First-principles data

(010)-oriented monoclinic ordered Cd<sub>0.25</sub>Zn<sub>0.75</sub>S surface in Cm, no. 8, 7.7 Å thick
functional: GAM
remark: doubtful: it includes the strain energy of another functional's geometry
E<sub>surf</sub>: 0.33 J/m^2

(001)-oriented monoclinic MnPt<sub>6</sub>Ni<sub>5</sub> surface in P2/m, no. 10, 12.9 Å thick
functional: HSE
remark: doubtful: it includes the strain energy of another functional's geometry
E<sub>surf</sub>: 1.41 J/m^2

(101)-oriented tetragonal IrIn<sub>2</sub> surface in I4/mcm, no. 140, 10.7 Å thick
functional: mBEEF
remark: doubtful: it includes the strain energy of another functional's geometry
E<sub>surf</sub>: 0.69 J/m^2

(001)-oriented tetragonal BaIr<sub>4</sub>In<sub>6</sub> surface in I-42m, no. 121, 9.9 Å thick
functional: optB88-vdW
remark: doubtful: it includes the strain energy of another functional's geometry
E<sub>surf</sub>: 1.38 J/m^2

(100)-oriented tetragonal CaCu<sub>2</sub>As<sub>2</sub> surface in P4/nmm, no. 129, 6.2 Å thick
functional: r2SCAN+SOC
remark: doubtful: it includes the strain energy of another functional's geometry
E<sub>surf</sub>: 0.79 J/m^2

(100)-oriented monoclinic PtCu<sub>3</sub>Zn surface in C2/m, no. 12, 8.2 Å thick
functional: r²SCAN
E<sub>surf</sub>: 1.53 J/m^2

(11-20)-oriented trigonal La<sub>3</sub>GeS<sub>2</sub> surface in P-3m1, no. 164, 8.5 Å thick
functional: SOGGA
remark: doubtful: it includes the strain energy of another functional's geometry
E<sub>surf</sub>: 1.12 J/m^2

(100)-oriented orthorhombic Zr<sub>3</sub>CoGe<sub>2</sub> surface in Pnma, no. 62, 10.6 Å thick
functional: vdW-DF-cx
remark: doubtful: it includes the strain energy of another functional's geometry
E<sub>surf</sub>: 1.94 J/m^2

InGa4Sb5 in I-4, (100) surface, 9.8 Å film
functional: MACE-MPA-0 (machine-learned potential)
E<sub>surf</sub>: 0.56 J/m^2

(010)-oriented monoclinic SrLaO<sub>4</sub> surface in Cm, no. 8, 8.1 Å thick
functional: r²SCAN
E<sub>surf</sub>: 0.80 J/m^2

(11-20)-oriented rhombohedral La<sub>2</sub>ZnCrO<sub>6</sub> surface in R-3, no. 148, 5.5 Å thick
functional: CHGNet 0.3.0 (machine-learned potential)
E<sub>surf</sub>: 0.59 J/m^2

(11-20)-oriented rhombohedral Pb<sub>4</sub>SnS<sub>2</sub>Se<sub>3</sub> surface in R-3m, no. 166, 8.5 Å thick
functional: GGA-PBEsol
E<sub>surf</sub>: 0.35 J/m^2